Calculations on IrRh (R-3m) with r2SCAN yield a ρ(300 K) of 5.7 μΩ cm.
With r2SCAN, we obtain for Ag2HSeI (P21/m) a calculated density of 5.601 g/cc, a mean NN distance of 2.221 Å, a cell parameter a of 7.369 Å, a lattice constant b of 4.602 Å, a lattice constant c of 7.429 Å and a β (conventional cell) of 95.96 degrees.
With r2SCAN, we obtain for Pt2Nb (Cmcm) a formation energy per atom of -0.75 eV per atom.
With LDA, we obtain for Sn2PbSi (C2) a mean atomic volume of 30.0 Å³ per atom.
With PBEsol+DMFT, we obtain for Co2InGe2 (C2/m) a largest paramagnetic-state d-shell local moment at long times of 0.113 μB, a maximum instantaneous local moment of a d shell of 1.359 μB and a quasiparticle mass renormalization of 1.359.
With r2SCAN-L, we obtain for Ru4LaCaP4 (Cmmm) a calculated energy band gap of 0.00 eV.
With HSE06, we obtain for Bi3Ba6IBr2 (C2/m) a mean atomic volume of 45.2 Å³ per atom.
With PBEsol, we obtain for InAsO4 (I41/a) a c33 of 169.8 GPa, a c44 of 36.42 GPa, a Poisson's ratio (Hill) of 0.353, a polycrystalline longitudinal sound velocity of 5.931 km/s, an aggregate shear-wave velocity VS of 2.824 km/s and a Debye characteristic temperature from elastic data of 426.1 K.
Calculations on ordered Ge0.125Si0.875 (P3m1) with GFN1-xTB (tight binding) yield a mean atomic volume of 22.3 Å³ per atom.
With LDA, we obtain for ordered Ge0.5Si0.5O2 (I-4) a calculated energy band gap of 4.79 eV.
Calculations on Fe2PdAl3 (P-3m1) with LDA (remark: doubtful: it includes the strain energy of another functional's geometry) yield an alloy formation enthalpy from the Pm-3m parent compounds FeAl and PdAl of -5.599 meV atom⁻¹.
With PET-OMAD-S (machine-learned potential), we obtain for Sc2GaAlN4 (P3m1) a lowest ω_opt(Γ) (< 0 if imaginary) of 103.2 cm-1.
Calculations on SnInCd2Sr (Fmm2) with rMS-RPBEl yield a mean atomic volume of 28.1 Å³ per atom.
With SCAN, we obtain for L10 PtV (remark: doubtful: it includes the strain energy of another functional's geometry) a ΔE (vs. Pmma phase) of -33.53 meV atom⁻¹.
Calculations on Zr2S (P63/mmc) (-0.75% [0001] uniaxial strain) with HSE06 (remark: without LO-TO splitting) yield a highest-frequency Γ mode without LO–TO splitting of 335 cm-1.
With PBEsol, we obtain for PtPd5Ge3 (Amm2) a bulk modulus B of 186 GPa.
Calculations on LiTiRhGe (F-43m) with PBEsol (remark: doubtful: two programs disagree under PBEsol) yield a hole effective mass mh* harmonically averaged over directions of 1.054 m₀.
With HSE06, we obtain for AgMg3Ba2 (R-3m) (remark: doubtful: it includes the strain energy of another functional's geometry) a formation energy per atom of -0.10 eV per atom.
Calculations on HfTiMoAu (P4mm) with PBEsol+DMFT yield a largest paramagnetic-state d-shell local moment at long times of 0.108 μB, a maximum instantaneous local moment of a d shell of 1.705 μB and a quasiparticle mass renormalization of 1.089.
With PET-OMat-S (machine-learned potential), we obtain for RhAgIr2Ba2B4 (C222) a formation energy per atom of -0.23 eV per atom.
With r2SCAN, we obtain for chalcopyrite ZnSiN2 ((001) plane strained biaxially by -0.5%) an εzz (z normal to the (001) plane) of 0.543 %.
Calculations on MgLa (Imma) (fixed LaIn cell) with HSE06 yield a mean density of states in a window of roughly ±0.2 eV centred on EF of 0.836 states/eV per atom and a mean magnitude of the group velocity on the Fermi surface of 3.381 10⁵ m/s.
Calculations on CdCs2GeS4 (I-4) with r2SCAN yield a mean atomic volume of 30.8 Å³ per atom.
Calculations on MgKPCl6 (P312) with PBEsol yield a calculated min. direct gap of 3.183 eV.